DFT results

HSE06 on r2SCAN geometries predicts that a Zn atom (bonded to 4 O at 1.94 to 2.02 Å) in a-Ga-Zn-O (cation ratio Ga:Zn = 5:1) (no defects, quench #3) (remark: such values missed their lab check; a learned potential made the glass) has a nuclear quadrupole coupling constant C_Q of ⁶⁷Zn of 31.9 MHz.
DFT-r2SCAN predicts that a Zn atom (bonded to 4 O at 1.94 to 2.12 Å) in non-crystalline In–Ga–Zn oxide with [In]:[Ga]:[Zn] = 1:1:4 (no defects, quench #5) (remark: such values missed their lab check; a learned potential made the glass; the sign means little, as η is near 1) has a nuclear quadrupole coupling constant C_Q of ⁶⁷Zn of -12.1 MHz and a η (EFG) of 0.94.
DFT-r2SCAN gives a Zn atom (neighbours O at 2.00, 2.01, 2.02 and 2.16 Å; H at 1.77 Å; nearest metal Zn at 2.92 Å; 1.77 Å from the defect) at interstitial H (charge -1; as H on metal; nearest metals Zn at 1.8 Å, Zn at 1.8 Å, Zn at 2.6 Å, Zn at 2.8 Å and Zn at 2.8 Å) in a-Ga-Zn-O (cation ratio Ga:Zn = 1:5) (remark: such values missed their lab check; a learned potential made the glass; usually not the lowest form at this charge) a nuclear quadrupole coupling constant C_Q of ⁶⁷Zn of -4.3 MHz and a η (EFG) of 0.53.
HSE06 on r2SCAN geometries gives a Zn atom (bonded to 2 O and 1 H; to 3 O without the defect; 1.45 Å from the defect) at an O vacancy holding one H (charge -1; as H on metal; the missing O was bonded to 1 Ga and 3 Zn; nearest metals Zn at 1.5 Å, Ga at 1.7 Å, Zn at 2.0 Å, Zn at 2.3 Å and Ga at 3.4 Å) in amorphous In-Ga-Zn oxide (In:Ga:Zn = 1:3:6) (remark: such values missed their lab check; a learned potential made the glass; metals trap two of the electrons, and in HSE06 such forms are almost never as stable as charge +1) a nuclear quadrupole coupling constant C_Q of ⁶⁷Zn of -11.6 MHz.
DFT-r2SCAN predicts that a Zn atom (bonded to 4 O; 2.32 Å from the defect) at interstitial H (charge +1; as a hydroxyl; nearest metals Zn at 2.3 Å, Zn at 2.5 Å, Zn at 2.5 Å, In at 2.6 Å and Zn at 2.7 Å) in a-In-Zn-O (cation ratio In:Zn = 1:2) (remark: such values missed their lab check; a learned potential made the glass) has a nuclear quadrupole coupling constant C_Q of ⁶⁷Zn of -14.3 MHz and a η (EFG) of 0.31.
HSE06 on r2SCAN geometries gives a Zn atom (bonded to 4 O and 1 H; to 3 O without the defect; 2.07 Å from the defect) at an O vacancy holding one H (charge +1; as H on metal; the missing O was bonded to 2 Ga and 1 Zn; nearest metals Ga at 2.1 Å, Zn at 2.4 Å, Ga at 2.5 Å, Ga at 2.6 Å and Zn at 3.2 Å) in a-Ga-Zn-O (cation ratio Ga:Zn = 2:1) (remark: such values missed their lab check; a learned potential made the glass) a nuclear quadrupole coupling constant C_Q of ⁶⁷Zn of 37.1 MHz.
HSE06 on r2SCAN geometries gives a Zn atom (bonded to 4 O; 3.57 Å from the defect) at an O vacancy holding one H (charge +1; as H on metal; the missing O was bonded to 2 Ga and 2 Zn; nearest metals Ga at 1.8 Å, Ga at 2.1 Å, Zn at 2.4 Å, Zn at 2.4 Å and Zn at 3.5 Å) in amorphous Ga-Zn oxide (Ga:Zn = 1:1) (remark: such values missed their lab check; a learned potential made the glass; the sign means little, as η is near 1) a nuclear quadrupole coupling constant C_Q of ⁶⁷Zn of -13.8 MHz.
DFT-r2SCAN gives a Zn atom (bonded to 4 O; 3.53 Å from the defect) at an O vacancy holding one H (charge +1; as H on metal; the missing O was bonded to 3 In and 1 Zn; nearest metals In at 2.2 Å, In at 2.3 Å, Zn at 2.7 Å, In at 2.7 Å and Zn at 3.6 Å) in non-crystalline In–Ga–Zn oxide with [In]:[Ga]:[Zn] = 10:1:1 (remark: such values missed their lab check; a learned potential made the glass) a nuclear quadrupole coupling constant C_Q of ⁶⁷Zn of 20.3 MHz and a η (EFG) of 0.57.
LAK on r2SCAN geometries predicts that a Zn atom (neighbours O at 1.97, 2.00 and 2.08 Å; H at 1.66 Å; nearest metal Zn at 3.00 Å; 1.66 Å from the defect) at an O vacancy holding one H (charge -1; as H on metal; the missing O was bonded to 1 In, 1 Ga and 2 Zn; nearest metals Ga at 1.5 Å, Zn at 1.9 Å, In at 2.0 Å, Zn at 2.7 Å and Zn at 2.8 Å) in non-crystalline In–Ga–Zn oxide with [In]:[Ga]:[Zn] = 5:1:6 (remark: such values missed their lab check; a learned potential made the glass; it may ionize in a larger cell; metals trap two of the electrons, and in HSE06 such forms are almost never as stable as charge +1) has a nuclear quadrupole coupling constant C_Q of ⁶⁷Zn of 7.0 MHz and a η (EFG) of 0.14.
HSE06 on r2SCAN geometries gives a Zn atom (bonded to 4 O at 1.90 to 2.09 Å) in a-Ga-Zn-O (cation ratio Ga:Zn = 1:2) (no defects, quench #7) (remark: such values missed their lab check; a learned potential made the glass) a nuclear quadrupole coupling constant C_Q of ⁶⁷Zn of 36.8 MHz.
HSE06 on r2SCAN geometries gives a Zn atom (bonded to 5 O; to 4 O without the defect; 3.82 Å from the defect) at an O vacancy (charge 0; the missing O was bonded to 3 Ga; nearest metals Ga at 1.6 Å, Ga at 2.5 Å, Zn at 2.6 Å, Ga at 2.6 Å and Ga at 3.3 Å) in non-crystalline In–Ga–Zn oxide with [In]:[Ga]:[Zn] = 1:3:2 (remark: such values missed their lab check; a learned potential made the glass; the sign means little, as η is near 1) a nuclear quadrupole coupling constant C_Q of ⁶⁷Zn of -16.6 MHz.
HSE06 on r2SCAN geometries predicts that a Zn atom (bonded to 4 O at 1.88 to 2.39 Å) in non-crystalline In–Ga–Zn oxide with [In]:[Ga]:[Zn] = 1:1:2 (no defects, quench #7) (remark: such values missed their lab check; a learned potential made the glass) has a nuclear quadrupole coupling constant C_Q of ⁶⁷Zn of 55.3 MHz.
HSE06 on r2SCAN geometries gives a Zn atom (bonded to 5 O at 1.96 to 2.23 Å) in amorphous InGaZnO4 quenched at 3 K/ps (no defects, quench #6) (remark: such values missed their lab check; a learned potential made the glass) a nuclear quadrupole coupling constant C_Q of ⁶⁷Zn of -15.0 MHz.
LAK on r2SCAN geometries predicts that a Zn atom (with a share of the trapped electrons; neighbours O at 1.90, 2.08 and 2.35 Å; nearest metal Ga at 2.42 Å; 2.07 Å from the defect) at an O vacancy holding one H (charge -1; as H on metal; the missing O was bonded to 1 In, 1 Ga and 2 Zn; nearest metals Ga at 2.0 Å, Zn at 2.1 Å, Zn at 2.1 Å, In at 2.5 Å and Ga at 3.3 Å) in amorphous In-Ga-Zn oxide (In:Ga:Zn = 3:1:2) (remark: such values missed their lab check; a learned potential made the glass; it may ionize in a larger cell; metals trap two of the electrons, and in HSE06 such forms are almost never as stable as charge +1; the sign means little, as η is near 1) has a nuclear quadrupole coupling constant C_Q of ⁶⁷Zn of 34.1 MHz and a η (EFG) of 0.92.
DFT-r2SCAN gives a Zn atom (bonded to 4 O at 1.99 to 2.06 Å) in non-crystalline In–Ga–Zn oxide with [In]:[Ga]:[Zn] = 2:1:3 (no defects, quench #5) (remark: such values missed their lab check; a learned potential made the glass) a nuclear quadrupole coupling constant C_Q of ⁶⁷Zn of 5.2 MHz and a η (EFG) of 0.70.
DFT-r2SCAN predicts that a Zn atom (bonded to 5 O; to 4 O without the defect; 3.97 Å from the defect) at an O vacancy (charge +2; the missing O was bonded to 2 In and 2 Zn; nearest metals Zn at 2.3 Å, Zn at 2.4 Å, In at 2.4 Å, In at 2.7 Å and Zn at 2.9 Å) in a-In-Zn-O (cation ratio In:Zn = 1:5) (remark: such values missed their lab check; a learned potential made the glass) has a nuclear quadrupole coupling constant C_Q of ⁶⁷Zn of 30.2 MHz and a η (EFG) of 0.43.
LAK on r2SCAN geometries predicts that a Zn atom (bonded to 5 O; 3.37 Å from the defect) at an O vacancy holding one H (charge -1; as H on metal; the missing O was bonded to 3 In and 1 Zn; nearest metals In at 1.6 Å, In at 2.0 Å, Zn at 2.3 Å, In at 2.7 Å and In at 3.6 Å) in a-In-Zn-O (cation ratio In:Zn = 1:3) (remark: such values missed their lab check; a learned potential made the glass; it may ionize in a larger cell; metals trap two of the electrons, and in HSE06 such forms are almost never as stable as charge +1) has a nuclear quadrupole coupling constant C_Q of ⁶⁷Zn of 22.6 MHz.
HSE06 on r2SCAN geometries predicts that a Zn atom (bonded to 5 O at 1.99 to 2.20 Å) in a-In-Zn-O (cation ratio In:Zn = 2:1) (no defects, quench #7) (remark: such values missed their lab check; a learned potential made the glass) has a nuclear quadrupole coupling constant C_Q of ⁶⁷Zn of -21.7 MHz.
DFT-r2SCAN predicts that a Zn atom (bonded to 4 O at 1.90 to 2.17 Å) in amorphous In-Ga-Zn oxide (In:Ga:Zn = 2:1:2) (defect-free, quenched sample 7) (remark: such values missed their lab check; a learned potential made the glass) has a nuclear quadrupole coupling constant C_Q of ⁶⁷Zn of 20.8 MHz and a η (EFG) of 0.63.
HSE06 on r2SCAN geometries gives a Zn atom (bonded to 3 O; to 4 O without the defect; 3.83 Å from the defect) at interstitial H (charge -1; as a hydroxyl; nearest metals Zn at 2.4 Å, In at 2.6 Å, In at 2.6 Å, In at 2.7 Å and In at 2.9 Å) in a-In-Zn-O (cation ratio In:Zn = 5:1) (remark: such values missed their lab check; a learned potential made the glass; metals trap two of the electrons, and in HSE06 such forms are almost never as stable as charge +1; includes a lasting rearrangement of the glass) a nuclear quadrupole coupling constant C_Q of ⁶⁷Zn of -15.4 MHz.